DFT results

ZnInF5 (space group C2/c)
functional: HSE
calculated E_g: 5.65 eV

Al3Rh2V (space group P4/mmm, #123)
functional: r²SCAN
absorptive part of the interband relative permittivity at 0.5 eV: 32
absorptive part of the interband relative permittivity at 0.75 eV: 29
absorptive part of the interband relative permittivity at 1 eV: 21
absorptive part of the interband relative permittivity at 1.25 eV: 22
absorptive part of the interband relative permittivity at 1.5 eV: 25
absorptive part of the interband relative permittivity at 2 eV: 21

Rh3Zn2Sn (space group P-3m1)
functional: r²SCAN
ε′(633 nm): 2.7
Im(ε) at 633 nm: 19

Sn3PtIr2Y3 (space group P-62m, #189), 119Sn Mössbauer spectrum
functional: r²SCAN
δ_IS (Sn, rel. to CaSnO3 or SnO2): 1.63 mm/s
quadrupole splitting ΔE_Q of Sn: 0.81 mm/s
zz component of the Sn electric-field-gradient tensor in its principal axis system: -9.72 ×10²¹ V/m²
EFG asymmetry parameter η at the Sn site: 0.12

Hg2SbBr (space group Pmma)
functional: r²SCAN+rVV10
d_NN(Hg–Sb): 2.69 angstrom
d_NN(Hg–Br): 2.74 angstrom

Cs3Cr2Cl9 (space group P63/mmc)
functional: r²SCAN+U+rVV10
m_h* (ab plane): 16 m₀

AgC12N2H8Cl (space group C2, #5)
functional: r²SCAN+rVV10 shifted to the HSE06 gap
index of refraction at 589 nm for light polarized 44° from the c-axis: 1.64
refractive index n along [010] at λ = 589 nm: 2.10
RI at 589 nm (vibration direction 25° from a): 2.34

HfPbSr2O6 (space group P2_1/c, #14)
functional: r²SCAN
zz component of the Sr electric-field-gradient tensor in its principal axis system: -4.86 ×10²¹ V/m²
EFG asymmetry parameter η at the Sr site: 0.35
magnitude of C_Q(Sr): 35.8 MHz
highest nuclear quadrupole resonance frequency of strontium: 5.91 MHz
zz component of the Pb electric-field-gradient tensor in its principal axis system: 2.77 ×10²¹ V/m²
EFG asymmetry parameter η at the Pb site: 0.69

InPd2Sc2 (space group Immm, #71)
functional: r²SCAN
lightness (L*): 73
CIELAB a*: 3
CIELAB b*: 4
chroma in the CIE L*a*b* colour space: 5

TiAl2SrO6 (space group C2/c, #15)
functional: r²SCAN shifted to the HSE06 gap
RI at 589 nm (almost normal to the bc plane): 1.73
refractive index n along [010] at λ = 589 nm: 1.78
index of refraction at 589 nm for light polarized 5° from the c-axis: 1.82

Mo3Np2Si4 (space group P2_1/c, #14)
functional: r²SCAN
Drude plasma frequency: 2.02 eV
rms Fermi velocity ⟨v_F²⟩^(1/2): 2.18 ×10⁵ m/s
interconnect figure of merit ρλ: 28.7 ×10⁻¹⁶ Ω m²
minimum plasma frequency: 1.79 eV
largest intraband plasma frequency: 2.22 eV
resistivity–mean free path product along the best axis: 24.7 ×10⁻¹⁶ Ω m²

GaPd6Sb (space group P4/mmm, #123)
functional: r²SCAN
N(E_F) with SOC: 0.27 per eV per atom

ScMnAc2O6 (space group P4/mmm, #123)
functional: r²SCAN+U
volume per atom: 13.2 Å^3/atom

Sr3CoNbO7 (space group Aea2)
functional: HSE
calculated minimum direct band gap: 2.41 eV

WCr2Ni9 (space group P4/mmm)
functional: r²SCAN
bulk modulus B: 211 GPa

LaPd4CuIn2 (space group R-3m)
functional: r²SCAN
magnitude of C_Q(Cu): 0.360 MHz
highest nuclear quadrupole resonance frequency of copper: 0.180 MHz
zz component of the In electric-field-gradient tensor in its principal axis system: 7.90 ×10²¹ V/m²
EFG asymmetry parameter η at the In site: 0.00
magnitude of C_Q(In): 147 MHz
highest nuclear quadrupole resonance frequency of indium: 24.6 MHz